Simulation summary

When MgCdZnS3 in P3m1 is calculated with PBEsol, the volume is 17.6 Å³ per atom.
When O4 Ta1 V1 in Cmmm, #65 (under biaxial strain of +1.6% in the (001) plane) is calculated with LDA, the net magnetic moment is 0.33 μB per atom.
We ran PBEsol on Bi1 S2 Tl1 in R-3m, #166 (-2.4% [11-20] uniaxial strain) (remark: doubtful: the gap is so narrow that the bands may be crossed or inverted) and found that its calculated smallest direct gap is 0.196 eV. When unstrained Bi1 S2 Tl1 (R-3m) is measured, the band gap is 0.4 eV.
We ran LDA on Cu2SbBr in P3m1 (at 0.5 GPa) and found that its density of states within about 0.4 eV of the Fermi level is 0.389 states/eV per atom.